Simulation summary

Calculations on CuCdAlS3 [C2221] with r2SCAN+rVV10 yield a compression modulus of 79 GPa. Calculations on m-LiMnO2 with DFT-r2SCAN yield a compression modulus of 112 GPa.